Calculated properties

When randomly placed Mn atoms on Ru sites in Ru [P63/mmc] (3.1 per 100 lattice sites, begun with parallel moments, atoms at rest, averaged over directions, two spin channels in parallel) is calculated with LDA + Kubo-Greenwood on PBEsol geometries (remark: the extrapolation to zero broadening is over 20% unsure; spin mixing could raise it; may be somewhat high, as the method gives the perfect crystal a resistivity too; functionals differ widely on it), the residual resistivity is 0.85 μΩ cm and the residual resistivity per defect concentration is 0.27 μΩ cm per % of sites.